Computed values

compound & symmetry & case & experiment & method & remark & electron affinity [eV] \\
\hline
In2TeSe & R3m & sheet, 2 layers & - & HSE06@PBE & doubtful & 4.1 \\
SiO$_2$ & - & (100)-oriented film, about 8 Å thick, with S for the outermost O & - & PBEsol & - & 3.5 \\
ordered GaAs$_{0.8}$Sb$_{0.2}$ & R3m & (11$\bar{2}$0) surface plane, 8.1 Å film & - & PBEsol & - & 4.0 \\
Li2ReCl6 & R-3 & sheet, 2 layers & - & LDA & - & 5.7 \\
ordered In$_{0.8}$Ga$_{0.2}$P & Imm2 & (100) surface plane, 4.1 Å film & - & HSE06@PBE & - & 3.5 \\
ordered GaTe$_{0.25}$Se$_{0.5}$S$_{0.25}$ & P2/m & 2D sheet, 1 layer & - & PBE+D3(BJ) & doubtful & 4.1 \\
TiO$_2$(B) & C2/m & (001) surface plane, 12.7 Å film & TiO2 (rutile, P42/mnm): electron affinity 3.9 eV (approximate) & PBE & - & 4.4 \\
2H-SiC & - & (11$\bar{2}$0) surface plane, 9.2 Å film, hydrogen-capped & - & HSE06@PBE & - & 1.9 \\
SnPbSTe & R3m & (11$\bar{2}$0) surface plane, 4.4 Å film & - & PBE & - & 3.4 \\
ordered SnS$_{1.5}$Se$_{0.5}$ & - & 2D sheet & - & r²SCAN & - & 5.3 \\
Pb$_2$Be$_2$MgS$_5$ & C2/m & (100) surface plane, 6.4 Å film & - & PBEsol & - & 4.7 \\
ilmenite-type ZnGeO$_3$ & R$\bar{3}$ & (11$\bar{2}$0) surface plane, 10.0 Å film & - & vdW-DF & doubtful: the cells may differ in a second way, such as a distortion that only some of them made, so their differences needn't come from the stated change & 5.3 \\
ordered Ge$_{0.75}$Si$_{0.25}$ & R3m & (11$\bar{2}$0) surface plane, 9.9 Å film, hydrogen-capped & - & MS2 & - & 3.3 \\
BaMoS$_4$ & I4$_1$/a & (001) surface plane, 8.1 Å film & - & PBEsol & - & 4.5 \\
BN & - & sheet & - & LDA & - & 1.5 \\
polar orthorhombic ZrO$_2$ & - & (100) surface plane, 13.3 Å film & ZrO2 (phase not stated): electron affinity 2.5 eV & HSE06@PBE & - & 2.9 \\
rock-salt MgS & - & (001) surface plane, 12.9 Å film & - & HSE06@PBE & - & 2.3 \\
BaZnF$_4$ & Cmc2$_1$ & (110) surface plane, 12.1 Å film & - & r²SCAN & - & 1.1 \\
Bi3SbTe6 & Cm & sheet, 1 layer & - & HSE06 & - & 4.2 \\
HgSnN2 & R3m & (11-20) surface, 5.4 Å film & - & PBEsol & - & 5.0 \\
In$_2$AlAsSb$_2$ & P3m1 & (11$\bar{2}$0) surface plane, 4.5 Å film & - & PBE & - & 3.7 \\
ordered Si$_{0.5}$Ge$_{0.5}$ & Cm & (010) surface plane, 7.9 Å film, hydrogen-capped & - & PBE0@PBE & - & 2.8 \\
In$_2$GaSbAs$_2$ & P3m1 & (11$\bar{2}$0) surface plane, 8.8 Å film & - & PBE & - & 4.0 \\
KCl & - & (110)-oriented film, about 11 Å thick, with Rb for the outermost K & - & PBE0@PBE & - & 0.7 \\
Pb3SSeTe & P3m1 & (11-20) surface, 6.5 Å film & - & PBEsol & - & 4.0 \\
Hf2SnS5O & - & sheet & - & PBEsol & doubtful & 5.1 \\
AlN & F$\bar{4}$3m & (110) surface plane, 10.8 Å film & AlN (P63mc): electron affinity 1.9 eV & HSE06@PBE & - & 2.7 \\
ordered MoTe$_{1.5}$S$_{0.5}$ & Cm & 2D sheet, 1 layer & - & rev-vdW-DF2 & doubtful & 4.3 \\
GaAl$_2$NP$_2$ & I$\bar{4}$m2 & (100) surface plane, 5.5 Å film & - & HSE06@PBE & - & 4.4 \\
K$_2$PtSi$_2$ & P$\bar{3}$m1 & (11$\bar{2}$0) surface plane, 5.7 Å film & - & r²SCAN & - & 2.5 \\
SnO$_2$ & - & P-for-O substitution in a sheet, 7.14% P & - & r²SCAN & doubtful & 6.4 \\
orthorhombic perovskite LaGaO$_3$ & - & (100) surface plane, 11.0 Å film & - & PBEsol & - & 3.3 \\